Computed values

Crystal	Case	Method	Remark	Average anion displacement during polarization switching, measured against the cations [Å]	Effective charge of an anion over its travel [e]
polar orthorhombic (Pca21) Hf0.5Zr0.5O2	(111) film at -3% biaxial strain, one quasi-random Hf16Zr16O64 cell, uniform polarization reversal with the polar and spacer layers swapping roles	r2SCAN+rVV10	-	0.608	-1.97
polar o-HfO$_{2}$ with 6.25% of the cations replaced by Sm and 1.56% of the O sites left vacant as compensation	fully relaxed, one Hf$_{30}$Sm$_{2}$O$_{63}$ SQS, uniform switching through the tetragonal P4_2/nmc structure	r2SCAN+rVV10	the tetragonal structure is distorted	0.535	-1.94
polar orthorhombic (Pca21) Hf0.5Zr0.5O2 with S on 3.12% of the anion sites	zero pressure, single Hf$_{16}$Zr$_{16}$O$_{62}$S$_{2}$ SQS realization, uniform (no nucleation or domain walls) switching via Pbcm with through-plane O displacement past the cations	r2SCAN+rVV10	-	0.615	-2.05
polar o-HfO$_{2}$ with 6.25% of the cations replaced by Al and 1.56% of the O sites left vacant as compensation	(001) epitaxial film, biaxial strain of +2%, alloy modelled by one Hf$_{30}$Al$_{2}$O$_{63}$ SQS, spatially uniform switching by oxygen transit through the metal planes, via Pbcm	r2SCAN+rVV10	-	0.785	-2.07
polar orthorhombic (Pca21) Hf0.5Zr0.5O2 with Sc on 6.25% of the cation sites and Ta on 6.25% of the cation sites	stress-free, one quasi-random Hf14Zr14Sc2Ta2O64 cell, uniform polarization reversal with the polar and spacer layers swapping roles	r2SCAN+rVV10	-	0.570	-1.96
polar orthorhombic (Pca21) ZrO2 with La on 6.25% of the cation sites and compensating vacancies on 1.56% of the O sites	stress-free, one quasi-random Zr30La2O63 cell, uniform polarization reversal through the tetragonal structure	r2SCAN+rVV10	-	0.505	-1.97
polar orthorhombic (Pca21) Hf0.5Zr0.5O2 with Ce on 6.25% of the cation sites	(001) film at -2% biaxial strain, one quasi-random Hf15Zr15Ce2O64 cell, uniform polarization reversal with oxygen crossing the cation planes, through Pbcm	r2SCAN+rVV10	-	0.705	-1.98
polar orthorhombic (Pca21) Hf0.5Zr0.5O2 with Al on 6.25% of the cation sites and compensating vacancies on 1.56% of the O sites	(001) film at -3% biaxial strain, one quasi-random Hf15Zr15Al2O63 cell, uniform polarization reversal with the polar and spacer layers swapping roles	r2SCAN+rVV10	-	0.514	-2.07
orthorhombic Pca2_1 Hf$_{0.5}$Zr$_{0.5}$O$_{2}$ doped with Ge on 6.25% of the cation sites, with uncompensated vacancies on 3.12% of the O sites	stress-free, one SQS (Hf$_{15}$Zr$_{15}$Ge$_{2}$O$_{62}$), homogeneous switching, polar layers become spacers and spacers become polar	r2SCAN+rVV10	-	0.486	-1.94
polar Pca2₁ HfO$_{2}$ with cation-site fractions of 12.5% Gd and 12.5% Ta	zero pressure, single Hf$_{24}$Gd$_{4}$Ta$_{4}$O$_{64}$ SQS realization, uniform (no nucleation or domain walls) switching via Pbcm with through-plane O displacement past the cations	r2SCAN+rVV10	-	0.698	-2.03
wurtzite AlN with Ca on 16.7% of the cation sites and V on 8.33% of the cation sites	stress-free, one quasi-random Al36Ca8V4N48 cell, uniform polarization reversal through the layered hexagonal structure	r2SCAN+rVV10	-	1.184	-3.05
Ca-doped polar orthorhombic (Pca2_1) HfO$_{2}$ with Ca on 3.12% of cation sites, compensating vacancies on 1.56% and uncompensated vacancies on 1.56% of the O sites	zero pressure, single Hf$_{31}$CaO$_{62}$ SQS realization, uniform (no nucleation or domain walls) switching via Pbcm with through-plane O displacement past the cations	r2SCAN+rVV10	-	0.702	-2.02
In-doped wurtzite AlN with In on 16.7% of cation sites	(0001) thin film, in-plane biaxial strain -1%, one Al$_{40}$In$_{8}$N$_{48}$ quasirandom supercell, homogeneous ferroelectric switching along the path through the planar h-BN-like configuration	r2SCAN+rVV10	-	1.255	-2.94
Ti-doped polar orthorhombic Hf$_{0.5}$Zr$_{0.5}$O$_{2}$ (Pca2₁) with Ti on 6.25% of cation sites	(111) film with ε$_{xx}$ = ε$_{yy}$ = +1% in the film plane, one Hf$_{15}$Zr$_{15}$Ti$_{2}$O$_{64}$ SQS supercell, all polar units switched together via the tetragonal phase	r2SCAN+rVV10	-	0.538	-1.95
wurtzite AlN with Lu on 8.33% of the cation sites	(0001) film at +3% biaxial strain, one quasi-random Al44Lu4N48 cell, uniform polarization reversal through the layered hexagonal structure	r2SCAN+rVV10	-	1.032	-3.06
polar o-ZrO$_{2}$ with 6.25% of the cations replaced by Gd and 1.56% of the O sites left vacant as compensation	(001) epitaxial film, biaxial strain of +2%, alloy modelled by one Zr$_{30}$Gd$_{2}$O$_{63}$ SQS, spatially uniform switching by oxygen transit through the metal planes, via Pbcm	r2SCAN+rVV10	-	0.758	-2.06
polar Pca2₁ HfO$_{2}$ with cation-site fractions of 6.25% In and 6.25% Ta	fully relaxed, one Hf$_{28}$In$_{2}$Ta$_{2}$O$_{64}$ SQS, uniform switching through the tetragonal P4_2/nmc structure	r2SCAN+rVV10	-	0.570	-1.95
Zr-doped o-HfO$_{2}$ (Pca2₁) at 75% of the cation sites, with the dopants layered in successive adjacent cation planes perpendicular to a	shift-across path via Pbcm (O crosses the cation planes), homogeneous reversal, Zr$_{24}$Hf$_{8}$O$_{64}$ cell, zero stress	r2SCAN+rVV10	-	0.692	-2.03
wurtzite-structure AlN containing 12.5 at.% magnesium and 12.5 at.% zirconium relative to total cations	zero external stress, single Al$_{36}$Mg$_{6}$Zr$_{6}$N$_{48}$ SQS cell, concerted ferroelectric switching via layered hexagonal geometry	r2SCAN+rVV10	-	1.097	-2.99
polar Pca2₁ ZrO$_{2}$ with cation-site fractions of 12.5% Gd and 12.5% Nb	zero pressure, single Zr$_{24}$Gd$_{4}$Nb$_{4}$O$_{64}$ SQS realization, uniform (no nucleation or domain walls) switching via Pbcm with through-plane O displacement past the cations	r2SCAN+rVV10	-	0.714	-2.01
wurtzite Al0.75Sc0.25N with La on 8.33% of the cation sites	(0001) film at +3% biaxial strain, one quasi-random Al32Sc12La4N48 cell, uniform polarization reversal through the layered hexagonal structure	r2SCAN+rVV10	-	0.921	-3.08
Y,Ce-codoped polar orthorhombic (Pca2_1) HfO$_{2}$ with Y on 6.25% and Ce on 3.12% of the cation sites and compensating vacancies on 1.56% of the O sites	zero pressure, single Hf$_{29}$Y$_{2}$CeO$_{63}$ SQS realization, uniform (no nucleation or domain walls) switching via Pbcm with through-plane O displacement past the cations	r2SCAN+rVV10	-	0.716	-2.05
polar orthorhombic (Pca21) ZrO2 with Y on 6.25% of the cation sites and Ta on 6.25% of the cation sites	(001) film at -2% biaxial strain, one quasi-random Zr28Y2Ta2O64 cell, uniform polarization reversal with the polar and spacer layers swapping roles	r2SCAN+rVV10	-	0.605	-2.05
polar o-HfO$_{2}$ with 3.12% of the cations replaced by Sr and 1.56% of the O sites left vacant as compensation	ε = -3% (biaxial), (111) film, Hf$_{31}$SrO$_{63}$ SQS supercell, uniform P reversal, spacer and polar layers trading places	r2SCAN+rVV10	-	0.556	-1.96
polar o-Hf$_{0.5}$Zr$_{0.5}$O$_{2}$ with 12.5% of the cations replaced by Gd and 3.12% of the O sites left vacant as compensation	zero pressure, single Hf$_{14}$Zr$_{14}$Gd$_{4}$O$_{62}$ SQS realization, uniform (no nucleation or domain walls) switching via Pbcm with through-plane O displacement past the cations	r2SCAN+rVV10	-	0.770	-2.01
wurtzite ZnO with Be on 8.33% of the cation sites	stress-free, one quasi-random Zn44Be4O48 cell, uniform polarization reversal through the layered hexagonal structure	r2SCAN+rVV10	-	1.234	-1.99
La-doped wurtzite GaN with La on 4.17% of cation sites	zero external stress, single Ga$_{46}$La$_{2}$N$_{48}$ SQS cell, concerted ferroelectric switching via layered hexagonal geometry	r2SCAN+rVV10	-	1.282	-2.97
polar orthorhombic (Pca21) HfO2 with Ce on 6.25% of the cation sites	(111) film at +2% biaxial strain, one quasi-random Hf30Ce2O64 cell, uniform polarization reversal with the polar and spacer layers swapping roles	r2SCAN+rVV10	-	0.521	-1.93
Ge-doped polar orthorhombic ZrO$_{2}$ (Pca2₁) with Ge on 6.25% of cation sites	ε = -1% (biaxial), (111) film, Zr$_{30}$Ge$_{2}$O$_{64}$ SQS supercell, uniform P reversal, spacer and polar layers trading places	r2SCAN+rVV10	-	0.488	-1.94
polar orthorhombic (Pca21) ZrO2 with Ca on 3.12% of the cation sites, compensating vacancies on 1.56% of the O sites and uncompensated vacancies on 1.56% of the O sites	stress-free, one quasi-random Zr31CaO62 cell, uniform polarization reversal with oxygen crossing the cation planes, through Pbcm	r2SCAN+rVV10	-	0.716	-2.00
wurtzite-structure GaN containing 4.17 at.% zinc and 4.17 at.% hafnium relative to total cations	zero external stress, single Ga$_{44}$Zn$_{2}$Hf$_{2}$N$_{48}$ SQS cell, concerted ferroelectric switching via layered hexagonal geometry	r2SCAN+rVV10	-	1.270	-2.97
polar orthorhombic (Pca21) ZrO2 with Y on 6.25% of the cation sites and compensating vacancies on 1.56% of the O sites, with the dopants filling adjacent cation planes in turn, normal to the polar phase's c axis	stress-free, Zr30Y2O63 cell, uniform polarization reversal with oxygen crossing the cation planes, through Pbcm	r2SCAN+rVV10	-	0.775	-1.99